First-principles data

With hybrid DFT (HSE06), we obtain for a defect pair of a substitutional Hf impurity at the Al site and an Al vacancy defect in corundum (Al2O3) (charge +1, spin 3/2, about C1 symmetry, nucleus: O with 4 Al at 1.87 to 1.99 Å, 4.85 Å from the atom with the most spin) (remark: the ground state is unsure) a p-orbital spin population in the atom's PAW sphere of 0.121 electrons.
Calculations on a defect pair of a substitutional Hf impurity at the Al site and a substitutional Zr impurity at the Al site in wurtzite AlN (charge 0, spin 1, about Cs symmetry, nucleus: N with 2 Al at 1.82 Å, 1 Hf at 2.10 Å and 1 Zr at 2.11 Å, 2.11 Å from the atom with the most spin) with hybrid DFT (HSE06) (remark: the ground state is unsure) yield a p-orbital spin population in the atom's PAW sphere of 0.016 electrons.